First-principles data

Compound; System; Method; Remark; Result
rock-salt MgO with 1 Hf for Mg and 1 Mg vacancy in 16 formula units; lowest arrangement found, stress-free, space group I4/mmm; HSE06 on r2SCAN+rVV10 geometries; not checked against measurements; computed VBM–CBM gap 6.46 eV
Pca2₁ Hf0.5Zr0.5O2 with 12.5% Y on cation sites, compensated by vacancies on 3.12% of O sites; epitaxial constraint: polar phase (111), biaxial strain -2%, orientation of lowest energy for this phase, 1 SQS, Hf14Zr14Y4O62; HSE06 on r2SCAN+rVV10 geometries; not checked against measurements; computed VBM–CBM gap (counting any defect levels) 5.37 eV
wurtzite ZnS doped with 8.33% Ca on the cation sites; zero stress, one Zn44Ca4S48 SQS supercell, coherent switching path through the planar layered-hexagonal structure; HSE06 on r2SCAN+rVV10 geometries; -; computed VBM–CBM gap (at the transition state) 2.69 eV
Pca2₁ Hf0.5Zr0.5O2 with 3.12% Sr on cation sites, compensated by vacancies on 1.56% of O sites; ε = 0% (biaxial), (001) film, Zr16Hf15SrO63 SQS supercell, uniform P reversal, oxygen moving across the cation planes via a Pbcm structure; HSE06 on r2SCAN+rVV10 geometries; -; computed VBM–CBM gap (at the transition state) 4.94 eV
bilayer ZnCl2 on HfS2 (CdI2-type, parallel, AbC BcA); stacking notation starts at the bottom, capitals mark anions, common in-plane lattice imposed on the layers; HSE06 on r2SCAN+rVV10 geometries; not checked against measurements; computed VBM–CBM gap 1.94 eV
tetragonal (P42/nmc) phase of HfO2 doped with La on 12.5% of cation sites, with 3.12% of the O sites vacant for charge compensation; epitaxial constraint: polar phase (001), biaxial strain +2%, orientation of lowest energy for this phase, 1 SQS, Hf28La4O62; PBEsol; "not checked against measurements; the tetragonal cell is distorted, and is tetragonal only on average"; computed VBM–CBM gap (counting any defect levels) 4.08 eV
tetragonal (P42/nmc) phase of ZrO2 doped with Al on 12.5% of cation sites, with 3.12% of the O sites vacant for charge compensation; epitaxial constraint: polar phase (001), biaxial strain -2%, orientation of lowest energy for this phase, 1 SQS, Zr28Al4O62; r2SCAN+rVV10; "not checked against measurements; the tetragonal cell is distorted, and is tetragonal only on average"; computed VBM–CBM gap (counting any defect levels) 4.27 eV
monoclinic ZrO2 (P21/c) alloyed with Si and Sn at 3.12% and 3.12% of the metal sites, respectively; stress-free, Zr30SiSnO64 SQS supercell, one configuration; HSE06 on r2SCAN+rVV10 geometries; not checked against measurements; computed VBM–CBM gap (counting any defect levels) 5.16 eV
Ba,Nb-codoped polar orthorhombic HfO2 (Pca2₁) with 6.25% Ba and 12.5% Nb on the cation sites; stress-free, Hf26Nb4Ba2O64 SQS supercell, one configuration; LDA; not checked against measurements; computed VBM–CBM gap (counting any defect levels) 2.34 eV
monolayer PtSe2 supported by a polar CuGaP2Se6 monolayer; (√3×√3)R30° on (1×1), polar layer strained to fit, with PtSe2 on its Cu-free face and its dipole pointing away from that face; rev-vdW-DF2 with spin-orbit coupling; not checked against measurements; computed VBM–CBM gap 0.38 eV
(Ca, Si)-codoped w-Al0.67Sc0.33N with Ca on 2.08% and Si on 2.08% of cation sites; zero stress, one Al30Sc16SiCaN48 SQS supercell, coherent switching path through the planar layered-hexagonal structure; HSE06 on r2SCAN+rVV10 geometries; -; computed VBM–CBM gap (at the transition state) 2.96 eV
perovskite cell of 8 SrTiO3 units with co-substitution of 4 Sr by Nd and 4 Ti by Al; one SQS, stress-free, space group Cc; PBEsol; "not checked against measurements; 4f levels left out"; computed VBM–CBM gap 2.53 eV
BaZrO3 perovskite (1 In replacing Zr, 1 H interstitial, 8-f.u. cell); lowest in energy of the configurations tested, no applied stress, space group Pm; LDA; not checked against measurements; computed VBM–CBM gap 3.21 eV
(Zn, Ti)-codoped w-Al0.67Sc0.33N with Zn on 2.08% and Ti on 2.08% of cation sites; σ = 0, Al30Sc16TiZnN48 SQS (one configuration), lowest path found for P reversal of 48 f.u., no constraint on the path; HSE06 on r2SCAN+rVV10 geometries; -; computed VBM–CBM gap (at the transition state) 2.71 eV
antipolar orthorhombic (Pbca) HfO2 with Sc on 6.25% of the cation sites and compensating vacancies on 1.56% of the O sites; clamped to the polar phase's (111) plane at -2% biaxial strain, in its own lowest orientation, one quasi-random Hf30Sc2O63 cell; HSE06 on r2SCAN+rVV10 geometries; not checked against measurements; computed VBM–CBM gap (counting any defect levels) 5.19 eV
Sc-doped zinc-blende ZnO (12.5% of cation sites) with 6.25% compensating cation vacancies; stress-free, Zn39Sc6O48 SQS supercell, one configuration; HSE06 on r2SCAN+rVV10 geometries; this method missed its lab check; computed VBM–CBM gap (counting any defect levels) 2.64 eV
antipolar orthorhombic (Pbca) Hf0.5Zr0.5O2 with Er on 6.25% of the cation sites and compensating vacancies on 1.56% of the O sites; clamped to the polar phase's (111) plane at -2% biaxial strain, in its own lowest orientation, one quasi-random Hf15Zr15Er2O63 cell; r2SCAN; "not checked against measurements; 4f levels left out"; computed VBM–CBM gap (counting any defect levels) 3.89 eV
O-deficient orthorhombic Pca2_1 Hf0.5Zr0.5O2 with uncompensated vacancies on 1.56% of the O sites; (111) film biaxially strained by +2%, one Hf16Zr16O63 SQS, P reversal in 32 f.u., lowest path found, path unconstrained; HSE06 on r2SCAN+rVV10 geometries; the saddle is unconfirmed; computed VBM–CBM gap (at the transition state) 2.41 eV
bilayer of GaSe-type In2SSe (S-In-In-Se from the bottom) on InSe in AbbA CbbC stacking; stacking notation starts at the bottom, capitals mark anions, common in-plane lattice imposed on the layers; r2SCAN+rVV10; not checked against measurements; computed VBM–CBM gap 1.52 eV
(Sr, Si)-codoped w-AlN with Sr on 12.5% and Si on 12.5% of cation sites; σ = 0, Al36Sr6Si6N48 SQS (one configuration), lowest path found for P reversal of 48 f.u., no constraint on the path; HSE06 on r2SCAN+rVV10 geometries; -; computed VBM–CBM gap (at the transition state) 3.46 eV
perovskite cell of 8 BaTiO3 units with co-substitution of 1 Ti by Mg and 2 Ba by La; most favourable arrangement found, vanishing stress tensor, Amm2; LDA; not checked against measurements; computed VBM–CBM gap 2.08 eV
an NbOI2-type monolayer of NbOClI (Cl and I on alternate bridges, with the metals paired across Cl); relaxed from a polar start; HSE06 on r2SCAN+rVV10 geometries; not checked against measurements; computed VBM–CBM gap 1.69 eV
a bilayer of GaSe-type Ga2SSe (S-Ga-Ga-Se from the bottom) in AbbA BaaB stacking; sites lettered from the bottom, anions in capitals; rev-vdW-DF2 with spin-orbit coupling; not checked against measurements; computed VBM–CBM gap 1.58 eV
a bilayer of ZrSSe (S-Zr-Se from the bottom) on ZrSe2 in AbC BcA stacking; sites lettered from the bottom, anions in capitals, strained to a common lattice; r2SCAN+rVV10; not checked against measurements; computed VBM–CBM gap 0.65 eV